Computed values

Formula; System; Theory; Remark; Result
the reaction Al(CH3)2ClF* → Al(CH3)2F* + Cl* on Al-terminated D023-ZrAl3(110); -; rev-vdW-DF2; this method puts whole depositions too far uphill; reaction energy (each species adsorbed separately) -0.14 eV
clean Ir(111); "reaction OMe* → H2C=O* + H* (ligand's decomposition on a metal; following MeOH → OMe* + H), 1.02 nm² surface cell"; r2SCAN+rVV10; not checked against measurements; "reaction energy 0.05 eV; reaction energy (to the product, at the best site found) -0.32 eV"
surface decomposition of CH₂CHNH₂* to CHCHNH₂* + H* on the Al termination of NiAl(100); -; RPBE//rev-vdW-DF2; not checked against measurements; reaction energy (each species adsorbed separately) -0.13 eV
the reaction Rh(acac)3* + O* → Rh(acac)2* + CH3C(O)2CHC(CH3)O* on Rh(211); acac: acetylacetonate; r2SCAN+rVV10//rev-vdW-DF2; "this method puts whole depositions too far uphill; the slab's lower magnetic state isn't used"; reaction energy (each species adsorbed separately) -1.95 eV
amorphous SiO2 with 4.1 OH per nm²; "reaction O-H* + O-VOCl2* → (O)2VOCl* + HCl (later ligand exchange; following O-H* + VOCl3 → O-VOCl2* + HCl; the grafted V is bonded to one O of the surface), 1.45 nm² cell"; HSE06-D3(BJ)//r2SCAN+rVV10; "not checked against measurements; one patch of a glass that a learned potential made"; "reaction energy (to the separated products) 0.70 eV; reaction energy (to the adsorbed products, before desorption) 0.42 eV; desorption energy of the gaseous product 0.27 eV"
β-Si₃N₄(0001) with 6.0 × 10¹⁴ NH₂/cm² and 6.0 × 10¹⁴ NH/cm²; etch step (*N)2(*NH)Si(CF3) + HF(g) + H2O(g) → (*N)2SiF(CF3) + *NH2 + H2O(g) (HF breaking the Si-N back bond (to *NH), with H2O as the proton's relay), 1.50 nm² surface cell; rev-vdW-DF2//r2SCAN+rVV10; "not checked against measurements; the path runs on past a lower adduct"; "reaction energy (from the separated reactants to the separated products) 1.24 eV; reaction energy (from the separated reactants to the adsorbed products, before desorption) 0.86 eV; desorption energy of the gaseous product 0.38 eV"
the reaction CH3CH2I* → C2H5* + I* on Ru(0001) precovered with 2.0 CH2CHCHCH2 per nm²; 1.02 nm² cell; rev-vdW-DF2; not checked against measurements; reaction energy (each species adsorbed separately) -1.66 eV
elementary step CH₃OH* → CH₃* + OH* on RuAl(110) with mixed Al/Ru termination; -; r2SCAN+rVV10//rev-vdW-DF2; "not checked against measurements; the slab's lower magnetic state isn't used"; reaction energy (each species adsorbed separately) -1.15 eV
Si₀.₅Ge₀.₅(100)-(2×1), with one F on each dimer atom; "etch step (*Si)GeF3 + F(g) → *Si• + GeF4(g) (F• breaking the last Ge-Si back bond, from the Ge side; once the site has reacted with 2 F2), at a site where one Ge atom starts bonded to F at 1.70, F at 1.75, F at 1.75, F at 2.28, Si at 2.37 Å, 1.22 nm² cell"; RPBE//r2SCAN+rVV10; "not checked against measurements; one random arrangement of the alloy"; reaction energy (from the separated reactants to the separated products) -3.70 eV